Simulation summary

NaB3O5 (C2/c) by a search for other structures (r²SCAN+rVV10, from learned potentials' guesses) -> relative energy of the lowest competing CSP structure (this crystal = 0) 18 meV per atom
β-lithium aluminum hydride by the learned potential PET-MAD -> relative energy of the lowest competing CSP structure (this crystal = 0) -32 meV per atom
NaZnAl (Imma) by the learned potential PET-MAD -> relative energy of the lowest competing CSP structure (this crystal = 0) -31 meV per atom